First-principles data

Br migration by the interstitial mechanism in anatase TiO2 (I41/amd) (path: the lowest for long-range travel within one plane, charge -1) was studied in DFT-PBEsol (remark: not checked against measurements), where its lowest eigenvalue of the saddle-point elastic dipole tensor relative to the orientation-averaged ground state (positive for lattice expansion) equals -11.0 eV, its middle eigenvalue of ΔP = P_saddle − ⟨P_ground state⟩, with ⟨ ⟩ the average over orientations (positive for lattice expansion) equals -3.9 eV and its max. principal value of the migration dipole tensor, transition state minus orientational average of the ground state (> 0 for expansion) equals 3.3 eV.
Diffusion of interstitial Co in monoclinic zirconia (#14) (path: the lowest for long-range travel within one plane, charge +3) was studied in hybrid DFT (HSE06) (remark: a change of spin could lower the barrier; a rival form or path lies close; the supercell may bias an open shell's anisotropy; not checked against measurements), where its lowest eigenvalue of the saddle-point elastic dipole tensor relative to the orientation-averaged ground state (positive for lattice expansion) equals 5.7 eV, its middle eigenvalue of ΔP = P_saddle − ⟨P_ground state⟩, with ⟨ ⟩ the average over orientations (positive for lattice expansion) equals 17.4 eV and its max. principal value of the migration dipole tensor, transition state minus orientational average of the ground state (> 0 for expansion) equals 29.2 eV.
Diffusion of interstitial S in rutile germanium dioxide (#136) (path: the lowest for long-range travel along one line, charge 0) was studied in DFT (r2SCAN) (remark: a rival form or path lies close; not checked against measurements), where its lowest eigenvalue of the saddle-point elastic dipole tensor relative to the orientation-averaged ground state (positive for lattice expansion) equals -7.7 eV, its middle eigenvalue of ΔP = P_saddle − ⟨P_ground state⟩, with ⟨ ⟩ the average over orientations (positive for lattice expansion) equals -3.2 eV and its max. principal value of the migration dipole tensor, transition state minus orientational average of the ground state (> 0 for expansion) equals 8.3 eV.
O-vacancy-assisted migration of O-site F in C-type scandium oxide (path: the lowest for long-range travel, charge +3) was studied in hybrid DFT (HSE06) (remark: the pair may not be bound; a rival form or path lies close; not checked against measurements), where its lowest eigenvalue of the saddle-point elastic dipole tensor relative to the orientation-averaged ground state (positive for lattice expansion) equals 0.4 eV, its middle eigenvalue of ΔP = P_saddle − ⟨P_ground state⟩, with ⟨ ⟩ the average over orientations (positive for lattice expansion) equals 4.4 eV and its max. principal value of the migration dipole tensor, transition state minus orientational average of the ground state (> 0 for expansion) equals 7.7 eV.